compound & space group & case & functional & remark & E$_{vac}$ − E$_{CBM}$ (G_0W_0) [eV] & G0W0 driving force for oxygen evolution at pH 7 [eV] \\
\hline
BiZrO4 & P-1 & (01-1) surface & band alignment in G0W0 (on r2SCAN's bands) & about 0.4 eV less on a face of like energy & 4.59 & 1.67 \\